DFT results

r2SCAN+rVV10 gives KHfPS<sub>5</sub> [C2/m, #12] an abs(C<sub>Q</sub>) for Hf of 646 MHz, a highest-frequency Hf NQR line of 126 MHz, a principal EFG component V<sub>zz</sub> at the P site of -2.84 ×10²¹ V/m² and a P-site field-gradient asymmetry parameter of 0.90.
r²SCAN gives Cu<sub>2</sub>AgGa [Pmmn, #59] a lightness in the CIE L*a*b* color space of 86, a CIE a* of 7, a CIE 1976 b* coordinate of 27 and a chroma (C*<sub>ab</sub>) of 28.
r²SCAN gives HfBeB [P-6m2, #187] a Hf-5d N(E<sub>F</sub>) per eV per Hf atom of 0.57 and a B-2p N(E<sub>F</sub>) per eV per B atom of 0.18.
r²SCAN predicts that Ti<sub>2</sub>CoAg [P4/mmm, #123] has a g(E<sub>F</sub>) of 0.81 per eV per atom.
r²SCAN predicts that SrRhPdGe2 [I-4m2] (remark: elastically unstable) has a volumetric mass density of 7.56 g cm⁻³.
r2SCAN+U predicts that CsCoRuF<sub>6</sub> [P-1, #2] has a 2p orbital population per F atom (occupied states) of 5.7 and a DOS-weighted average of E − E<sub>VBM</sub> over occupied F 2p states of -5.66 eV.
r2SCAN+rVV10 predicts that C<sub>12</sub>H<sub>23</sub>NO<sub>6</sub> [P1, #1] has a C45 of -1.2 GPa, a C46 of -1.4 GPa and a C56 of 1.2 GPa.
r²SCAN predicts that Mg<sub>3</sub>ZrPt<sub>4</sub> [P4/mmm, #123] has an average volume of magnesium atoms by Bader partitioning of 5.1 Å^3, an average volume of zirconium atoms by Bader partitioning of 13.0 Å^3 and an average volume of platinum atoms by Bader partitioning of 25.2 Å^3.
r²SCAN gives Mg<sub>6</sub>Pd<sub>7</sub>Al<sub>16</sub> [Fm-3m, #225] an imaginary dielectric function ε<sub>2</sub> (interband only) at 3 eV of 15 and an imaginary dielectric function ε<sub>2</sub> (interband only) at 5 eV of 5.2.
HSE06 gives Cs<sub>2</sub>ZnOs(CN)<sub>6</sub> [Fm-3m, #225] a calculated band gap of 5.44 eV.
r2SCAN+rVV10 predicts that LiAgMgBr<sub>4</sub> [Imma, #74] has a shortest Ag–Br bond length of 2.62 Å, a shortest Mg–Br bond length of 2.63 Å and a shortest Li–Br bond length of 2.68 Å.
r2SCAN+U gives Ti2SnTaO8 [Cmmm] a m<sub>h</sub>* along a of 3.1 m0 and a m*<sub>h</sub>,∥c of 7.3 m0.
r2SCAN+rVV10 predicts that KLaTe4 [P4/nbm] has an atomic volume of 35.6 Å³/atom.
r²SCAN gives Ba<sub>2</sub>Ag<sub>5</sub>Zn<sub>5</sub> [Amm2, #38] an unscreened intraband plasma energy of 3.47 eV, a lowest principal unscreened plasma frequency of 3.08 eV, an energy of the lowest-lying plasmon of 8.73 eV, a Q<sub>LSP</sub> (−ε′/ε″) at 633 nm of 0.88, an absorptance averaged over the solar spectrum in the opaque limit of 31 % and a daylight transmittance of a 10 nm film of 32 %.
r²SCAN gives Ba<sub>2</sub>AuGa<sub>2</sub> [C2/c, #15] an optical dielectric constant (real part, 633 nm) of 0.00 and an imaginary part of the dielectric constant at a wavelength of 633 nm of 16.
r2SCAN+rVV10 predicts that LaBi2Cu2O4S2 [I4/mmm] has a magnetic moment per atom of 0.00 μ_B/atom.
r2SCAN+rVV10 predicts that BaSrCdSb<sub>2</sub> [Cmc2<sub>1</sub>, #36] has a principal EFG component V<sub>zz</sub> at the Ba site of 5.42 ×10²¹ V/m², a Ba-site field-gradient asymmetry parameter of 0.24, an abs(C<sub>Q</sub>) for Ba of 30.9 MHz, a highest-frequency Ba NQR line of 15.6 MHz, a principal EFG component V<sub>zz</sub> at the Sr site of 2.49 ×10²¹ V/m² and a Sr-site field-gradient asymmetry parameter of 0.17.
r²SCAN gives LaCuGe<sub>3</sub> [Cmmm, #65] an optical dielectric constant (real part, 633 nm) of -2.8 and an imaginary part of the dielectric constant at a wavelength of 633 nm of 16.
r²SCAN predicts that Yb2Zn(SO4)2(TeO3)2 [P-1] has a K/G of 1.60, a v<sub>l</sub> of 3.85 km/s, a v<sub>t</sub> of 2.25 km/s, a mean acoustic wave velocity of 2.49 km/s, a Θ<sub>D</sub> of 306 K and a minimum lattice contribution to the thermal conductivity of 0.79 W/(m K).
r²SCAN gives YZr4Co5 [P4/mmm] an yttrium site moment of -0.19 Bohr magnetons.
r²SCAN predicts that the 193Ir Mössbauer spectrum of BiIrO<sub>4</sub> [C2/c, #15] has an Ir Mössbauer isomer shift with respect to iridium metal of -0.24 mm/s.
r2SCAN+rVV10 predicts that BaCu<sub>2</sub>SnSe<sub>3</sub>S [P1, #1] has a m<sub>h</sub> at 7° to [001] of 0.26 m0, a hole mass along an axis tilted 13° from [11−1] of 1.8 m0 and a hole mass along an axis tilted 10° from [1−10] of 4.2 m0.
r2SCAN+rVV10 predicts that InTa<sub>2</sub>Se<sub>4</sub> [Imm2, #44] has a ΔE<sub>f</sub> of -0.83 eV per atom.
r²SCAN predicts that Ti<sub>2</sub>Fe<sub>2</sub>CoIrAl<sub>2</sub> [P-4m2, #115] has an average volume of titanium atoms by Bader partitioning of 8.8 Å^3, an average volume of iron atoms by Bader partitioning of 15.1 Å^3, an average volume of cobalt atoms by Bader partitioning of 17.5 Å^3, an average volume of iridium atoms by Bader partitioning of 24.2 Å^3 and an average volume of aluminum atoms by Bader partitioning of 5.5 Å^3.